First-principles data

monoclinic Zr2TiSi3O12 (space group P2, No. 3)
functional: PBE+U
enthalpy of mixing ΔH_mix from the P2 end members TiSiO4 and ZrSiO4: -5.903 meV atom⁻¹

triclinic ZrTi2Si3O12 (space group P1, No. 1)
functional: DFT (PBEsol)
remark: doubtful: it includes the strain energy of another functional's geometry
enthalpy of mixing ΔH_mix from the P2 end members TiSiO4 and ZrSiO4: -2.049 meV atom⁻¹